Computed values

Compound; Case; Functional; Remark; Cd 3d BE shift vs. pristine crystal [eV]; Cd 3d BE shift due to initial-state effects, relative to the perfect lattice [eV]; Final-state term of the Cd 3d CLS (referenced to the defect-free bulk) [eV]
cadmium(II) telluride; complex formed by cadmium-site silver and a tellurium monovacancy, charge +1, atom: Cd with 3 Te at 2.76 to 2.77 Å, 3.5 Å from the defect; r2SCAN ΔSCF; such values missed their lab check, which had only other elements; 0.75; 0.67; 0.08